DFT results

crystal & case & theory & remark & Arrhenius activation energy of the forward reaction at 250 °C [eV] & 250 °C rate constant in the forward direction, as log10(k/s⁻¹) & lg(k_rev/s⁻¹), T = 250 °C & Arrhenius desorption energy E_des of the gaseous product, T = 250 °C [eV] & log10(k_des/s⁻¹) of the gaseous product at 250 °C \\
\hline
amorphous HfO2 with 6.7 OH per 100 Å² of surface & reaction C6H11O* + H* → C6H12O at a full inhibitor layer of 3-hexyne (bound by hexyne + H* → C6H11*; 2.5 per nm²), 1.19 nm² surface unit cell & transition-state theory on HSE06-D3(BJ)//r²SCAN+rVV10 & r2SCAN+rVV10 missed its lab check on layers' densities and losses; one patch of a glass that a learned potential made & 0.61 & 7.7 & 11.9 & 1.24 & 6.1 \\